Computed values

r2SCAN meta-GGA run on low-temperature orthorhombic sodium cyanide (space group Pmmn, No. 59), (001) slab, d_slab = 14.6 Å finished: VBM depth below vacuum = 7.44 eV
BLYP run on tetragonal NbNi9Si2 (space group P4/mmm, No. 123) finished: density of states within about 0.4 eV of the Fermi energy = 0.527 states/eV per atom
MACE-MPA-0 (machine-learned potential) run on tetragonal PtNi4Cu4 (space group I4/mmm, No. 139) finished: B0 = 168 GPa
r2SCAN+SOC run on Ti3MoC3N (space group R3m), (11-20) surface, 7.6 Å film finished: density of states within about 0.2 eV of the Fermi energy = 0.372 states/eV per atom
GAM run on orthorhombic CsYbI3 (space group Pnma, No. 62) (remark: 4f levels left out) finished: calculated largest gap near EF = 3.639 eV, calculated energy gap between occupied and unoccupied states = 3.639 eV
r2SCAN meta-GGA run on orthorhombic VPt5Ni6 (space group Immm, No. 71), (001) slab, d_slab = 5.6 Å (remark: doubtful) finished: magnetic moment = 0.32 μB/atom
rVV10 run on monoclinic Nb2Mo3S7Se3 (space group Cm, No. 8), two-dimensional (2D) nanosheet, 1-layer-thick film (remark: doubtful) finished: VBM depth below vacuum = 6.04 eV
r2SCAN meta-GGA run on tetragonal Hf2Zr2NbN5 (space group I4mm, No. 107) finished: density of states within about 0.2 eV of the Fermi energy = 0.293 states/eV per atom